First-principles data

compound  symmetry  system  method  remark  result
cubic ceria  -  interstitial nitrogen  DFT-HSE06  a lower state may be missing; this method missed its lab check on levels  full width at half maximum of the emission band at room temperature for hole capture at charge +1 0.68 eV
GaAl3P4  #215  bismuth dopant on a phosphorus site, chemically ordered alloy  DD-RSH-CAM  -  FWHM at room temperature of the luminescence from electron capture by a centre of charge +1 0.32 eV
β-silicon nitride  -  iron dopant on a silicon site  DD-RSH-CAM  this method missed its lab check on levels  full width at half maximum of the emission band at room temperature for hole capture at charge -2 0.67 eV
hexagonal gallium nitride  -  zinc dopant on a gallium site  DD-RSH-CAM  this method missed its lab check on levels  FWHM at room temperature of the luminescence from electron capture by a centre of charge 0 0.49 eV
boron nitride (BN)  #216  chlorine dopant on a nitrogen site  DD-RSH-CAM  -  full width at half maximum of the emission band at room temperature for hole capture at charge +1 0.80 eV
rutile TiO2  P42/mnm  interstitial Al  DFT-HSE06  a lower state may be missing; this method missed its lab check on levels  full width at half maximum of the emission band at room temperature for hole capture at charge +2 0.67 eV
zinc-blende indium phosphide  #216  platinum dopant on an indium site  DD-RSH-CAM  -  full width at half maximum of the emission band at room temperature for hole capture at charge -1 0.24 eV
wurtzite aluminum nitride  #186  calcium dopant on an aluminum site  DD-RSH-CAM  a lower state may be missing; this method missed its lab check on levels  FWHM at room temperature of the luminescence from electron capture by a centre of charge 0 0.65 eV
ferroelectric lithium niobate  #161  tungsten dopant on a niobium site  DD-RSH-CAM  a charge may not be stable  full width at half maximum of the emission band at room temperature for hole capture at charge 0 0.80 eV
HZO (HfZrO4)  #65  iron dopant on a hafnium site  DFT-HSE06  this method missed its lab check on levels  full width at half maximum of the emission band at room temperature for hole capture at charge -2 0.69 eV
alpha-Al2O3  R-3c  interstitial N  DFT-HSE06  a lower state may be missing; this method missed its lab check on levels  FWHM at room temperature of the luminescence from electron capture by a centre of charge 0 1.02 eV
monoclinic gallium oxide  -  platinum dopant on a gallium site, 4i lattice site, nearest-neighbour shell of 6 O atoms, mean separation 2.00 Å  DD-RSH-CAM  a lower state may be missing  full width at half maximum of the emission band at room temperature for hole capture at charge 0 0.83 eV